First-principles data

[HSE06 hybrid DFT] Al2 Au1 Zr1 (space group P4/mmm, #123): elastic stiffness c13 = 83.65 GPa, elastic stiffness c33 = 193.0 GPa, elastic stiffness c44 = 77.40 GPa, Poisson's ratio ν_H in the Hill approximation = 0.269, polycrystalline longitudinal elastic wave velocity v_l = 5.152 km s⁻¹, transverse sound velocity v_t of the polycrystalline aggregate = 2.898 km s⁻¹